Y3InN (Pm-3m), +1.5% biaxial strain in the (001) plane by PET-OMat-S (machine-learned potential) → wavenumber of the lowest-lying optical phonon at the Brillouin zone centre (negative if imaginary) 103.1 1/cm